Simulation summary

Compound; Symmetry; System; Functional; Remark; Change in the rigid work of separation per Ga atom (from the pure crystal's) [eV]; Peak traction (in rigid separation) [GPa]; Relative change in the peak traction (from the pure crystal's) [%]
Ru; P63/mmc; cleavage fracture on a (0001) plane decorated with Ga_Ru substitutional defects, 3.95 Ga atoms/nm² (1 per 4 primitive surface cells), charge-neutral supercell, cleaved between atomic layers 2.13 Å apart; r2SCAN meta-GGA; "not checked against measurements; r2SCAN probably overstates the clean faces' magnetism"; -1.43; 34.1; -13.9